{"compound": "product complex of the gas-phase silylation Ta((CH3)3CN)(N(CH3)2)3 + SiH4 → Ta((CH3)3CN)(N(CH3)2)2(SiH3) + HN(CH3)2", "system": "singlet", "method": "ωB97X-D3(BJ)", "Ta-N distance (bond that the reaction breaks) [Å]": 2.40, "Ta-N Mayer bond order (bond that the reaction breaks)": 0.34, "H-Si distance (bond that the reaction breaks) [Å]": 2.90, "H-Si Mayer bond order (bond that the reaction breaks)": 0.00, "Ta-Si distance (bond that the reaction forms) [Å]": 2.65, "Ta-Si Mayer bond order (bond that the reaction forms)": 0.93}
{"compound": "protolysis reaction TaF5(g) + (CH3)3CNH2(g) → Ta((CH3)3CNH)F4(g) + HF(g)", "method": "ωB97X-D3(BJ)", "Ta-N distance (new bond in the first product) [Å]": 1.94, "Ta-N Mayer bond order (new bond in the first product)": 1.27, "Hirshfeld charge on the Ta in the first product [e]": 0.92, "H-F distance (new bond in the second product) [Å]": 0.93, "H-F Mayer bond order (new bond in the second product)": 0.97}
{"compound": "gaseous Ta(NEtMe)⁺", "system": "quartet, rearranged, cation of: (ethylmethylamido)tantalum", "method": "ωB97X-D3(BJ)", "remark": "a ground state's spin is unsure", "Ta-N distance [Å]": 1.871}
{"compound": "copper", "space_group": "Fm-3m", "system": "interstitial N paired with Ta substituting for Cu, 108-site supercell", "method": "DFT-r2SCAN", "Ta-N distance (in the most stable configuration found) [Å]": 1.90}
{"compound": "gaseous Ta(NEt2)", "system": "name: (diethylamido)tantalum", "method": "ωB97X-D3(BJ)", "Ta-N distance [Å]": 1.930}
{"compound": "gaseous Ta(NEt)I3⁺", "system": "doublet, cation of: (ethylimido)triiodotantalum", "method": "ωB97X-D3(BJ)", "Ta-N distance [Å]": 1.843, "shortest Ta-I distance (center to ligand) [Å]": 2.545, "longest Ta-I distance (center to ligand) [Å]": 2.558, "smallest I-Ta-I angle [degrees]": 111, "largest I-Ta-I angle [degrees]": 114, "smallest I-Ta-N angle [degrees]": 102}
{"compound": "gas-phase conversion of Ta(N(CH3)2)5 to Ta(N(CH3)2)4(SiH3) by SiH4 with elimination of HN(CH3)2", "method": "ωB97X-D3(BJ)", "Ta-N distance (reacting bond in the first reactant) [Å]": 2.02, "Ta-N Mayer bond order (reacting bond in the first reactant)": 1.10, "Hirshfeld charge on the Ta in the first reactant [e]": 0.73, "H-Si distance (reacting bond in the second reactant) [Å]": 1.48, "H-Si Mayer bond order (reacting bond in the second reactant)": 0.96}
{"compound": "gaseous Ta(NtBu)Me3", "method": "PBE0-D3(BJ)", "Ta-N distance (centre to ligand) [Å]": 1.751, "Ta-C distance (centre to ligand) [Å]": 2.153, "intrinsic atomic orbital charge on the central Ta [e]": 1.43, "Bader charge on the central Ta [e]": 2.37}